DFT results

Formula & Space group & System & Method & Remark & Formation energy [eV] \\
\hline
Hf₃Au₂CuAl₃ & No. 157 & neutral antisite gold on the aluminum sublattice (Au_{Al}), 27-atom simulation cell, with respect to the elemental phases & r²SCAN & - & -0.1 \\
Ta₅WAl₂C₄ & No. 164 & neutral missing tantalum atom (v_{Ta}) (site 3 of 3), 48-atom simulation cell, with respect to the elemental phases & HSE06 & doubtful: it includes the strain energy of another functional's geometry & 5.3 \\
Cd₆SnO₈ & No. 225 & neutral missing oxygen atom (v_{O}) (6-fold site), 30-atom simulation cell, with respect to the elemental phases & MS0 & doubtful: it includes the strain energy of another functional's geometry & 3.1 \\
CuCd₂GaTe₄ & No. 121 & neutral antisite gallium on the copper sublattice (Ga_{Cu}), 32-atom simulation cell, with respect to the elemental phases & PET-OMat-S+D3(BJ) (machine-learned potential) & - & 0.7 \\
Cu₄SnSb & No. 216 & neutral antisite antimony on the copper sublattice (Sb_{Cu}), 24-atom simulation cell, with respect to the elemental phases & r²SCAN & - & 1.3 \\
Au2Al & Cmc21 & neutral Au vacancy (9-fold site), 36-atom cell, Al-rich & optPBE-vdW & doubtful: it includes the strain energy of another functional's geometry & -0.2 \\
NbWSi₃C₅ & No. 156 & neutral missing silicon atom (v_{Si}) (site 3 of 3), 40-atom simulation cell, with respect to the elemental phases & BEEF-vdW & doubtful: it includes the strain energy of another functional's geometry & 5.4 \\
Hf2TiGeO8 & P2 & neutral Ti interstitial, 36-atom cell, from the pure elements & r²SCAN & - & 0.6 \\
TiRuZn & I4mm & neutral Zn-on-Ru antisite, 27-atom cell, from the pure elements & TM & doubtful: it includes the strain energy of another functional's geometry & 1.5 \\
Sr₃PbTe₄ & No. 47 & neutral hydrogen interstitial defect (Hᵢ), 32-atom simulation cell, with respect to the elemental phases & PBEsol & - & 1.6 \\
Pd4CuAl3 & P4/mmm & neutral Al vacancy (14-fold site), 32-atom cell, from the pure elements & HSE06 & doubtful: it includes the strain energy of another functional's geometry & 2.2 \\
BaGaP₂O₈ & No. 12 & neutral missing oxygen atom (v_{O}) (site 2 of 3), 36-atom simulation cell, with respect to the elemental phases & PBEsol & - & -0.8 \\
SnSi₅ & No. 156 & neutral hydrogen interstitial defect (Hᵢ), 36-atom supercell, Sn-rich conditions & PBEsol & - & 1.3 \\
TiRh₅Zn₂ & No. 139 & neutral missing rhodium atom (v_{Rh}) (next to 8 Rh and 4 Ti), 32-atom simulation cell, with respect to the elemental phases & HSE06 & doubtful: it includes the strain energy of another functional's geometry & 3.1 \\
BeAs2 & P21/c & neutral As vacancy (site 3 of 4), 48-atom cell, As-rich & HSE06 & doubtful: it includes the strain energy of another functional's geometry & 3.0 \\
Ca₃Au₉Sn₂ & No. 12 & neutral missing gold atom (v_{Au}) (next to 4 Au and 4 Sn), 28-atom simulation cell, with respect to the elemental phases & optB88-vdW & doubtful: it includes the strain energy of another functional's geometry & 0.4 \\
Sc₆ZnBi₂ & No. 189 & neutral antisite zinc on the bismuth sublattice (Zn_{Bi}), 27-atom simulation cell, with respect to the elemental phases & LDA & doubtful: it includes the strain energy of another functional's geometry & 2.1 \\
MgCd₃S₃Te & No. 8 & neutral missing sulfur atom (v_{S}) (site 4 of 6), 32-atom simulation cell, with respect to the elemental phases & PET-MAD-S 1.6 (machine-learned potential) & - & 2.9 \\
NbCo₄Ni & No. 216 & neutral missing niobium atom (v_{Nb}), 24-atom simulation cell, with respect to the elemental phases & SevenNet-l3i5 (machine-learned potential) & - & 3.5 \\
NbWRuCo₅ & No. 25 & neutral missing cobalt atom (v_{Co}) (site 2 of 5), 32-atom simulation cell, with respect to the elemental phases & PBEsol & - & 2.3 \\
AgSn₄Sb₅ & No. 139 & neutral missing antimony atom (v_{Sb}) (next to 4 Ag and 2 Sn), 50-atom simulation cell, with respect to the elemental phases & r²SCAN-L & doubtful: it includes the strain energy of another functional's geometry & 0.1 \\
Na4CdAs2 & R-3m & neutral Na vacancy (9-fold site), 28-atom cell, from the pure elements & PBEsol & - & 1.7 \\
Ti₃Ge₂ & No. 127 & neutral missing titanium atom (v_{Ti}) (4-fold site), 30-atom supercell, Ge-rich conditions & OFR2 & doubtful: it includes the strain energy of another functional's geometry & 1.7 \\
CdHg5S6 & P1 & neutral Hg vacancy (site 3 of 3), 24-atom cell, from the pure elements & r²SCAN+D4 & - & 2.7 \\
YLuSc₂O₆ & No. 146 & neutral missing yttrium atom (v_{Y}), 40-atom simulation cell, with respect to the elemental phases & PET-OMat-S (machine-learned potential) & - & 12.7 \\
RhPt₂Zn₄ & No. 139 & neutral missing zinc atom (v_{Zn}), 28-atom simulation cell, with respect to the elemental phases & r²SCAN & - & 1.9 \\
VPd₉Zn₂ & No. 123 & neutral antisite vanadium on the zinc sublattice, 48-atom simulation cell, with respect to the elemental phases & LDA & doubtful: it includes the strain energy of another functional's geometry & -0.2 \\
TiTaW2 & P4mm & neutral Ti vacancy, 32-atom cell, from the pure elements & HSE06 & doubtful: it includes the strain energy of another functional's geometry & 3.7 \\
Ca₂Pd₂Si & No. 43 & neutral antisite silicon on the palladium sublattice (Si_{Pd}), 30-atom simulation cell, with respect to the elemental phases & PBEsol & - & 1.0 \\
K₃ScCl₆ & No. 148 & neutral antisite scandium on the potassium sublattice (Sc_{K}) (site 1 of 2), 30-atom simulation cell, with respect to the elemental phases & PBEsol & - & 2.2 \\
LaYAsSb & No. 160 & neutral antisite yttrium on the lanthanum sublattice (Y_{La}), 28-atom simulation cell, with respect to the elemental phases & r²SCAN+SOC & doubtful: it includes the strain energy of another functional's geometry & 0.2 \\
Sr₃Zn₃Al & No. 2 & neutral missing zinc atom (v_{Zn}) (next to 1 Al and 1 Zn), 28-atom simulation cell, with respect to the elemental phases & rev-vdW-DF2 & doubtful: it includes the strain energy of another functional's geometry & 0.8 \\